According to r2SCAN+rVV10, metaarsenous acid (Pna21) has an energy separation between the two highest valence bands of 0.11 eV. At the r2SCAN+rVV10 level, Fr2 Rh3 S4 (Fmmm) shows a S local moment of 0.12 μB. According to r2SCAN+U, Cu1 Np1 O6 Sr2 (C2/m) has an E_f of -2.83 eV/atom. According to DFT (r2SCAN), Pd2 Pt1 Sn4 (R-3m) has an ε″ (interband, 3 eV) of 13 and an ε″ (interband, 5 eV) of 6.7. At the r2SCAN+rVV10 level, CsK2Ag3Sb2 (R-3m) shows an electron effective mass for density of states calculations of 0.30 m0, an effective density of states for electrons at room temperature of 4.2e+18 cm^-3, a ΔE to next CB of 0.81 eV, a hole effective mass mp* of 0.68 m0, a hole density-of-states effective mass of 2.6 m0 and an effective valence band density of states (300 K) of 1.1e+20 cm^-3. According to DFT (r2SCAN), EuNpO4(OH)·H2O (P-1) has an E_f of -2.28 eV/atom. According to r2SCAN+rVV10, K2LaSmS4 (P2/m) (remark: 4f levels left out) has a computed bandgap energy of 2.71 eV. At the r2SCAN+rVV10 level, PbCPH6Cl3 (Pm) shows a hull distance of 10 meV per atom, a cohesive energy per atom of 3.29 eV/atom, a density of 3.16 g/cm³ and an E_form (SOC) of -0.570 eV/atom.